{"formula": "tetragonal RbAg₂VS₄ (rubidium silver vanadium sulfide)", "sg": "I4̄2m", "xc": "r²SCAN+rVV10", "magnetic moment [Bohr magnetons per atom]": 0.00}
{"formula": "trigonal ZnIn₂SeS₂", "sg": "P3m1", "xc": "HSE06", "computed smallest direct gap [eV]": 0.80}
{"formula": "monoclinic SiF₂", "sg": "C2/m", "xc": "r²SCAN+rVV10", "formation energy [eV/atom]": -2.63}
{"formula": "CsPtTlP2", "sg": "Cmcm", "xc": "r²SCAN+rVV10", "mean atomic volume [A^3/atom]": 27.9}
{"formula": "tetragonal Li₃VS₄ (lithium vanadium sulfide)", "sg": "I4̄2m", "xc": "HSE06", "computed E_g [eV]": 2.63}
{"formula": "LiZnSb", "sg": "F-43m", "xc": "r²SCAN, at 300 K with vibrations", "equilibrium volume at room temperature (r2SCAN + phonons) [A^3/atom]": 21.68}
{"formula": "rhombohedral BiSiF₆", "sg": "R32", "xc": "r²SCAN+rVV10", "highest ²⁰⁹Bi NQR frequency [MHz]": 409.1}
{"formula": "monoclinic MgWO₄ (magnesium tungsten oxide)", "sg": "C2/m", "experiment": "MgWO4 (P2/c): formation enthalpy = -1516 kJ/mol (298 K)", "xc": "r2SCAN", "formation energy [eV/atom]": -2.62}
{"formula": "trigonal NaLi₂Br₃ (sodium lithium bromide)", "sg": "P3̄m1", "xc": "r²SCAN, Reuss's bound at 300 K", "B_R (300 K, r2SCAN) [GPa]": 21}
{"formula": "trigonal NaNb₂Te₄ (sodium niobium telluride)", "sg": "P3m1", "xc": "vdW-DF3-opt2", "mean atomic volume [A^3/atom]": 26.9}
{"formula": "Sb2O3", "sg": "P21", "experiment": "Sb2O3 (phase not stated): cohesive energy = 4.14 eV per atom (heats of formation); Sb2O3 (valentinite, Pccn): density = 5.76 g/cm³ (printed as specific gravity)", "xc": "r²SCAN+rVV10", "density [g/cc]": 5.63, "energy relative to competing phases [meV atom⁻¹]": 19, "cohesive energy per atom [eV/atom]": 4.26}
{"formula": "monoclinic YMg₂S₃ (yttrium magnesium sulfide)", "sg": "C2/m", "xc": "r²SCAN, from the optical spectrum", "ω_p,intra [eV]": 3.19}
{"formula": "trigonal Cd₃Ti₄S₈Cl₆", "sg": "P3̄", "xc": "evGW0", "computed E_g [eV]": 1.39}
{"formula": "cubic Rb₃Ga₄AsBr₁₂", "sg": "I23", "xc": "HSE06", "computed smallest direct gap [eV]": 4.28}
{"formula": "hexagonal Na-Hg compound NaHg₃", "sg": "P6₃/mmc", "xc": "r2SCAN", "density [g/cc]": 10.61, "energy relative to competing phases [meV atom⁻¹]": -7, "cohesive energy per atom [eV/atom]": 0.84, "total DOS at the Fermi energy [per eV per atom]": 0.30}
{"formula": "tetragonal LuThSb₂Te₂", "sg": "P4mm", "xc": "r²SCAN+rVV10", "α_sol (flat surface) [%]": 53, "−ε′/ε″ (633 nm)": 0.00, "R(633 nm) [%]": 36}
{"formula": "cubic LiBa₂NpO₆ (lithium barium neptunium oxide)", "sg": "Fm3̄m", "xc": "r2SCAN", "mean atomic volume [A^3/atom]": 14.7}
{"formula": "tetragonal Sc-Tc-In compound Sc₂TcIn", "sg": "P4/mmm", "xc": "r2SCAN", "formation energy [eV/atom]": -0.44}
{"formula": "monoclinic CH₃NH₃SnCl₃", "sg": "Pm", "xc": "r²SCAN+rVV10", "magnetic moment [Bohr magnetons per atom]": 0.00}
{"formula": "Rb5TlS4", "sg": "P-42m", "xc": "r2SCAN", "magnetic moment [Bohr magnetons per atom]": 0.00}
{"formula": "tetragonal CsAgO (cesium silver oxide)", "sg": "I4/mmm", "case": "temperature: 300", "xc": "Boltzmann equation in PET-MAD, on a structure that the potential relaxed and DFT didn't", "coherence fraction κ_C/κ_L at room temperature (MLIP, BTE) [%]": 12, "4ph share of the total scattering rate of heat-carrying phonons at room temperature (phonon BTE with an ML potential) [%]": 13, "phonon MFP at 50% of cumulative κ_L at room temperature from the Boltzmann transport equation with an MLIP [nm]": 11.0}
{"formula": "B2 ScAl", "sg": "Pm3̄m", "xc": "PBEsol, fully quasi-harmonic", "mean linear thermal expansion coefficient at room temperature (full QHA, PBEsol) [ppm/°C]": 13.9}
{"formula": "trigonal Nb₃SBr₇", "sg": "P3m1", "xc": "HSE06", "computed E_g [eV]": 1.60}
{"formula": "rhombohedral TlBiTe₂ (thallium bismuth telluride)", "sg": "R3̄m", "xc": "derived from perturbation theory for the dielectric response (r²SCAN)", "greatest of the three principal refractive indices": 4.92, "mean Born effective charge Z* of thallium [e]": 2.96}
{"formula": "tetragonal PbTiO₃", "sg": "P4mm", "case": "temperature: 300, bands: hse06, carriers: holes, doping: 19", "xc": "AMSET (r²SCAN's bands fitted to HSE06's, with spin-orbit coupling)", "Seebeck coefficient calculated with AMSET at room temperature and a hole concentration of 10¹⁹ cm⁻³ [uV/K]": 238, "AMSET power factor S²σ at optimal hole doping at room temperature [μW/(cm K²)]": 12.4, "maximum p-type thermoelectric figure of merit at room temperature (assumed κ_L)": 0.28}
{"formula": "orthorhombic UReB₄ (uranium rhenium boride)", "sg": "Cmmm", "xc": "r2SCAN", "mean atomic volume [A^3/atom]": 10.3}
{"formula": "SrSn3", "sg": "Pm-3m", "xc": "r2SCAN", "width of the photon-energy interval showing hyperbolic behaviour [eV]": 0.00, "metric chroma (C*)": 2, "perceptual lightness L*": 93, "CIELAB red–green component": -1, "CIELAB yellow-blue coordinate b*": 2, "minimum principal-axis plasma energy ħω_p,min [eV]": 4.70}
{"formula": "rhombohedral AgSbCl₆", "sg": "R3̄", "xc": "r²SCAN+rVV10", "hole effective mass in the heaviest direction [m_0]": 8.03, "vertical energy spacing from the valence band edge to the next band below [eV]": 0.08, "smallest splitting between the lowest and next conduction bands near the conduction band minimum [eV]": 3.90, "smallest separation ΔE_min to the next band for near-edge hole states [eV]": 0.00, "max(m_e*, m_h*) over all directions [m_0]": 8.03, "max(m*_DOS,e, m*_DOS,h) [m_0]": 14.34}
{"formula": "cubic Ag₃VO₄ (silver vanadium oxide)", "sg": "P4̄3n", "xc": "HSE06", "computed E_g [eV]": 2.09}
{"formula": "trigonal Mg₅Zn₃Ta₄O₁₈ (magnesium zinc tantalum oxide)", "sg": "P3", "xc": "r²SCAN+rVV10", "energy relative to competing phases [meV atom⁻¹]": 30, "cohesive energy per atom [eV/atom]": 6.12}
{"formula": "wurtzite BeO", "sg": "P63mc", "experiment": "highest zone-centre phonon = 1097 cm⁻¹ (bromellite, Raman)", "xc": "r2SCAN", "remark": "without LO-TO splitting", "highest Γ-point phonon frequency [cm-1]": 897}
{"formula": "HfTeI", "sg": "P-1", "xc": "r²SCAN+rVV10", "maximum magnetic moment on an individual atom [μB]": 0.25, "spontaneous magnetization [T]": 0.00, "modulus of the electron spin polarization P(E_F) [%]": 0.0, "energetic preference for ferromagnetism over the lowest-lying alternative ordering [meV per magnetic atom]": -17.7}